Calculated properties

Compound  Symmetry  Case  Functional  Remark  Result
anatase (titania)  -  Ti vacancy, lowest-energy structure taken separately for each charge  HSE06  a doubtful state; the supercell may bias an open shell's anisotropy; not checked against measurements  (0/-4) charge transition level above the VBM at -1.5% hydrostatic volume change 1.856 eV; CTL (0/-4) referenced to the valence band edge, -2% in-plane biaxial strain on (001) 2.069 eV; (0/-4) charge transition level above the VBM at -1% strain under uniaxial stress along [100], most favorable defect orientation 1.913 eV
4H-silicon carbide  #186  Cd dopant on a Si site, lowest-energy structure taken separately for each charge  HSE06  not checked against measurements  (0/-1) charge transition level above the VBM at -1.5% hydrostatic volume change 1.052 eV; (0/-1) charge transition level above the VBM at +1.5% hydrostatic volume change 1.029 eV; CTL (0/-1) referenced to the valence band edge, -2% in-plane biaxial strain on (001) 1.072 eV; CTL (0/-1) referenced to the valence band edge, +2% in-plane biaxial strain on (001) 0.843 eV; (0/-1) charge transition level above the VBM at -1% strain under uniaxial stress along [100], most favorable defect orientation 0.968 eV; (0/-1) charge transition level above the VBM at +1% strain under uniaxial stress along [100], most favorable defect orientation 0.948 eV
alpha-quartz SiO2  P3221  interstitial H, in its lowest form at each charge  HSE06  not checked against measurements  (+1/-1) charge transition level above the VBM at -1.5% hydrostatic volume change 5.094 eV; (+1/-1) charge transition level above the VBM at +1.5% hydrostatic volume change 5.027 eV; CTL (+1/-1) referenced to the valence band edge, -2% in-plane biaxial strain on (001) 5.138 eV; (+1/-1) charge transition level above the VBM at -1% strain under uniaxial stress along [100], most favorable defect orientation 5.073 eV; (+1/-1) charge transition level above the VBM at +1% strain under uniaxial stress along [100], most favorable defect orientation 5.012 eV
monoclinic HfO2  P21/c  W on Hf's site next to a vacancy of Hf, in its lowest form at each charge  HSE06  the supercell may bias an open shell's anisotropy; not checked against measurements  (-2/-3) charge transition level above the VBM at -1.5% hydrostatic volume change 3.984 eV; (-2/-3) charge transition level above the VBM at +1.5% hydrostatic volume change 3.917 eV; CTL (-2/-3) referenced to the valence band edge, +2% in-plane biaxial strain on (001) 3.839 eV; Fermi level above E_V at which the stable charge state changes between -2 and -3, at -1% strain under uniaxial stress along [100] 3.976 eV; Fermi level above E_V at which the stable charge state changes between -2 and -3, at +1% strain under uniaxial stress along [100] 3.905 eV